Calculated properties

Compound & Space group & Method & Remark & Result \\
\hline
HfZrO4 & P21 & r2SCAN meta-GGA & - & E_hull (compound itself excluded from the hull) 19 meV atom⁻¹ \\
Sr3BiCuTi3O12 & Cc & r2SCAN meta-GGA & - & E_hull (compound itself excluded from the hull) 36 meV atom⁻¹ \\
Mg2Zr3N5 & C2/m & r2SCAN meta-GGA & - & E_hull (compound itself excluded from the hull) 10 meV atom⁻¹; electronic density of states at the Fermi level N(EF) 0.15 per eV per atom \\
Ti7Pt2C6 & P-3m1 & r2SCAN meta-GGA & with spin-orbit coupling & E_hull (compound itself excluded from the hull) 54 meV atom⁻¹ \\
Ca2Cd15Al2Si6O32 & P-1 & r2SCAN meta-GGA & - & E_hull (compound itself excluded from the hull) 40 meV atom⁻¹; E_coh 4.73 eV atom⁻¹ \\
Gd8Lu4Al17Si3O45N3 & P1 & r2SCAN meta-GGA & - & E_hull (compound itself excluded from the hull) 24 meV atom⁻¹ \\
Zn19Hf3Zr16NbN40 & Cm & r2SCAN meta-GGA & - & E_hull (compound itself excluded from the hull) 38 meV atom⁻¹; electronic density of states at the Fermi level N(EF) 0.14 per eV per atom \\
CdBe3Se4 & P21 & r2SCAN+rVV10 & - & E_hull (compound itself excluded from the hull) 27 meV atom⁻¹ \\